Task: estimate the r2SCAN+SOC result for Mg₂Cd₂HgTe₅ (space group Imm2) (remark: doubtful: it includes the strain energy of another functional's geometry).
Answer: formation energy -0.7 eV per atom

Q: What does GGA-PBEsol give for ScNbFeSiGe (space group Cm)?
A: The formation energy is -0.7 eV per atom.

Task: estimate the WC result for CsFe₂SbP (space group Cmcm).
Answer: density of states within about 0.4 eV of the Fermi level 0.834 states/eV per atom, spin polarisation near the Fermi level -58.55 % and largest spin moment on one atom 0.791 μB

Q: What does PBEsol+D3(BJ) give for Cs4AsP5 (space group Cm)?
A: The volume is 33 Å³ per atom.

Task: estimate the PET-OMAD-S (machine-learned potential) result for a (101)-oriented surface of WPt₅Zn₄ (space group P4/mmm) (thickness t = 8.3 Å).
Answer: surface energy 2.0 J/m²

Q: What does r2SCAN+D4 give for a neutral arsenic vacancy (V_As) (site 7 of 8) in InGa₃Al₄As₈ (space group Pm) (supercell size: 64 atoms)?
A: The theoretical widest gap near the Fermi level is 0.544 eV and the theoretical gap between filled and empty levels is 0.000 eV.

Task: estimate the MS1 result for the (10-10) surface of rhombohedral Ni3Se2 (space group R32) (5.1 Å film) (remark: doubtful: it includes the strain energy of another functional's geometry).
Answer: surface energy 0.9 J/m²

Task: estimate the MS1 result for a neutral scandium interstitial (Scᵢ) in ScSnF₅ (space group C2/c) (supercell size: 28 atoms).
Answer: net spin moment of the cell 1 μB and largest spin moment on one atom 0.276 μB

Task: estimate the GGA-PBEsol result for neutral antisite carbon on the silicon sublattice (C_Si) (site 1 of 7) in Ge₃Si₇C₂ (space group P3m1) (pure-element reservoirs, 48-atom supercell).
Answer: formation energy 1.0 eV

Q: What does OFR2 give for a neutral platinum vacancy (V_Pt) (12-fold site) in Pt₄Si (space group P4/nmm) (supercell size: 40 atoms)?
A: The density of states within about 0.4 eV of the Fermi level is 0.663 states/eV per atom.

Q: What does mBEEF give for neutral copper at an interstitial site (Cuᵢ) in MgZnCo₄S₈ (space group F-43m) (pure-element reservoirs, 28-atom supercell) (remark: doubtful: it includes the strain energy of another functional's geometry)?
A: The formation energy is 2.0 eV.

Task: estimate the GGA-PBEsol result for HfN (space group P-62m).
Answer: density of states within about 0.4 eV of the Fermi level 0.522 states/eV per atom

Task: estimate the r²SCAN result for In3P2As (space group Pmm2).
Answer: lattice constant a 4.224 Å, lattice constant b 12.68 Å and lattice constant c 5.966 Å

Task: estimate the HSE06+D3(BJ) result for a 2D sheet of TaSn₃SSe₇ (space group Pm) (1-layer slab).
Answer: work function 5.3 eV

Task: estimate the r²SCAN result for cobalt-site chromium (Cr_Co) in CoPtF₆ (space group P-31c) (25% Cr-doped).
Answer: theoretical widest gap near the Fermi level 0.693 eV and theoretical gap between filled and empty levels 0.000 eV

Task: estimate the MVS result for Hf₃TiS₄Se₄ (space group Cm).
Answer: mean electron effective mass 0.74 electron masses

Q: What does GGA-PBEsol give for copper-site palladium (Pd_Cu) in Pt₂CuZn (space group P4/mmm) (1-in-8 replacement)?
A: The density of states within about 0.4 eV of the Fermi level is 0.605 states/eV per atom.

Q: What does GGA-PBEsol give for the (100) surface of UPTe (space group I4/mmm) (8.0 Å film)?
A: The net magnetic moment is 0.3 μB per atom.

Q: What does r2SCAN+D3(BJ) give for a sheet of orthorhombic SiP2 (space group Pnma) (1 layer)?
A: The mean distance to the nearest neighbour is 2.245 Å, the height between the outermost atoms is 5.560 Å, the lattice constant a is 3.433 Å and the lattice constant b is 10.08 Å.

Q: What does r²SCAN give for a neutral C vacancy (site 2 of 2) in Nb5C4N (space group R-3m) (40-atom cell, from the pure elements)?
A: The formation energy is 0.5 eV.

Q: What does r2SCAN-L give for neutral boron at an interstitial site (Bᵢ) in Sr₄ZnIn (space group P4/mmm) (pure-element reservoirs, 24-atom supercell) (remark: doubtful: it includes the strain energy of another functional's geometry)?
A: The formation energy is 1.2 eV.

Task: estimate the r2SCAN+SOC result for Ge substituting for Al (site 3 of 3) in Ba2Ag3Al4Sn (space group C222) (1 in 12).
Answer: density of states within about 0.4 eV of the Fermi level 0.469 states/eV per atom

Task: estimate the GGA-PBEsol result for a neutral Se vacancy in a sheet of Nb2CSSe (35-atom cell, from the pure elements).
Answer: formation energy 1.8 eV

Task: estimate the HSE result for WNi₂Cu (space group P4/mmm) (remark: doubtful: it includes the strain energy of another functional's geometry).
Answer: formation energy 0.1 eV per atom